Calculated properties

When ScYN₂ (I4₁/amd) (constrained to the ScInN₂ lattice) is calculated with PBEsol, the density of states N(E) averaged over approximately EF ± 0.2 eV is 0.021 states/eV per atom.
When magnesium orthogermanate (P3̄m1) is calculated with PBE, the calculated lowest direct bandgap is 3.334 eV. Experimentally, Mg2GeO4 (spinel, Fd-3m) has an optical gap of 5.1 eV (film, spectroscopic ellipsometry).
We ran WC on iron(II) sulfide (P6₃/mmc) and found that its density of states N(E) averaged over approximately EF ± 0.2 eV is 1.054 states/eV per atom, its avg. Fermi velocity vF is 2.498 10⁵ m/s and its spin polarization near the Fermi level is -14.40 %.
When ordered In₀.₆Al₀.₄P (R3m) (ε_biax = -1.2% in the (0001) plane) is calculated with PBE, the cell length a is 4.032 Å, the lattice constant c is 50.40 Å, the calculated density is 3.884 g/cm^3, the average nearest-neighbor distance is 2.443 Å, the minimum first-shell distance around In is 2.520 Å and the distance from indium to the furthest atom in its first coordination sphere is 2.581 Å.
When CoNiGeSi (Pmm2) is calculated with rev-vdW-DF2 (remark: doubtful: it relaxed to a cell whose proportions differ from the given one's by over 8%), the density of states N(E) averaged over approximately EF ± 0.2 eV is 0.562 states/eV per atom and the avg. Fermi velocity vF is 3.118 10⁵ m/s.
When ε-titanium hydride (ε_biax = -0.5% in the (110) plane) is calculated with revPBE, the density of states N(E) averaged over approximately EF ± 0.2 eV is 0.497 states/eV per atom, the avg. Fermi velocity vF is 2.011 10⁵ m/s, the strain energy Es is -0.196 meV per atom and the average in-plane stress (σxx + σyy)/2 (tensile > 0) is -0.158 GPa.
We ran GFN1-xTB (tight binding) on ordered WSe₁.₇₅Te₀.₂₅ (P3m1) and found that its directionally averaged hole effective mass (harmonic mean) is 0.838 m_e.
When ordered PtGe₀.₅Si₀.₅ (Pmc2₁) is calculated with PBE, the calculated density is 12.62 g/cm^3, the average nearest-neighbor distance is 2.450 Å, the cell length a is 3.699 Å, the b is 6.080 Å, the lattice constant c is 5.743 Å and the avg. NN distance at the Pt site (10 neighbors) is 2.738 Å.
When TaWCSi (R3m) is calculated with PBEsol, the E_form is -0.18 eV/atom.
We ran optB88-vdW on GeSi₂C₃ (P3m1) (remark: doubtful: it includes the strain energy of another functional's geometry) and found that its E_form is -0.04 eV/atom.
We ran PBE on ordered LaAuGe₀.₅Sn₀.₅ (P3m1) and found that its volume per atom is 25.4 Å³ per atom.
When Fe2Ni (P-3m1) (-1.2% biaxial strain in the (0001) plane) is calculated with PBE, the magnetization M is 1.93 Bohr magnetons per atom.
When Cu₆STe₅ (Pmm2) (ε_biax = +1.5% in the (001) plane) is calculated with r2SCAN, the density of states N(E) averaged over approximately EF ± 0.4 eV is 0.495 states/eV per atom.
We ran HSE06@PBE on ordered Ge₀.₂₅Si₀.₇₅O₂ (C2/m) (at 6 gigapascals) and found that its calculated lowest direct bandgap is 6.209 eV.
When Cs2SnI6 (Fm-3m) is calculated with revPBE, the Hill-averaged Poisson ratio is 0.284, the polycrystalline longitudinal sound velocity is 1.298 km s⁻¹, the transverse elastic wave velocity in the polycrystal is 0.713 km s⁻¹ and the Debye temperature ΘD from the average sound velocity is 61.87 K.
When CoNi₂B₃ (Cmcm) is calculated with PET-OMat-S (machine-learned potential), the lowest optical-branch frequency at the BZ center (negative for an imaginary mode) is 134.0 cm^-1.
We ran BLYP on Li₃PbGaTe₄ (P4̄3m) and found that its E_form is -0.63 eV/atom.
We ran RPBE on WAg (Pm-3m) and found that its E_form is 1.20 eV/atom.
We ran GFN1-xTB (tight binding) on WS2 (P63/mmc) (+4.5% uniaxial strain along [1-100], other dimensions held) and found that its strain energy Es is 19.80 meV per atom and its uniaxial tensile stress (negative in compression) is 7.831 GPa.
When Zr₃Si₃N₈ (R3̄m) is calculated with PBE, the volume per atom is 11.2 Å³ per atom.
We ran vdW-DF-cx on CrNbCSi (R3m) ((0001) plane strained biaxially by -2.4%, remaining dimensions unchanged) and found that its magnetization M is 0.00 Bohr magnetons per atom.
When ordered CuIn₀.₅Al₀.₅O₂ (Imm2) (ε_biax = -2% in the (100) plane) is calculated with PBEsol, the volume per atom is 11.5 Å³ per atom.
We ran SevenNet-l3i5 (machine-learned potential) on ordered Na₀.₅Li₀.₅TaO₃ (R3) and found that its E_form is -2.66 eV/atom.
We ran r2SCAN+rVV10 on Nb₄Te₃ (R3̄m) and found that its calculated energy gap is 0.00 eV.
When B2 CoAl (Pm-3m) is calculated with PBE, the volume per atom is 11.7 Å³ per atom.
We ran PBEsol on MgCuSnGeO₆ (R3) and found that its calculated density is 5.921 g/cm^3, its average nearest-neighbor distance is 1.957 Å, its cell length a is 5.128 Å, its lattice constant c is 13.86 Å and its avg. NN distance at the Cu site (6 neighbors) is 2.115 Å.
We ran PW91 on lanthanum aluminate (I4/mcm) ([110]–[001] shear strain: +1.5%) (remark: doubtful) and found that its directionally averaged hole effective mass (harmonic mean) is 1.450 m_e.
We ran PBEsol on NbTaTi2Si4 (Pmm2) and found that its calculated density is 6.744 g/cm^3, its average nearest-neighbor distance is 2.585 Å, its cell length a is 3.524 Å, its b is 7.537 Å, its lattice constant c is 4.467 Å and its avg. NN distance at the Nb site (12 neighbors) is 2.787 Å.
When S (P3221) is calculated with PBEsol+D3, the directionally averaged hole effective mass (harmonic mean) is 0.621 m_e.
When Ta₂VC₃ (Immm) is calculated with PBEsol, the density of states N(E) averaged over approximately EF ± 0.2 eV is 0.428 states/eV per atom.
We ran PET-OMat-S (machine-learned potential) on Ga₇P₃Sb₄ (R3m) and found that its lowest optical-branch frequency at the BZ center (negative for an imaginary mode) is 28.46 cm^-1.
When HfZrW2Si2 (P-62m) is calculated with PBE, the volume per atom is 16.7 Å³ per atom.